SiC: 4H-SiC with 2 Cl and 1 H added, in charge state +2, structure 98c7db | PBEsol | energy referenced to the starting point: -1.09 eV
Os2AlB2 (I4/mmm) | PBE | enthalpy of formation: -0.3 eV atom⁻¹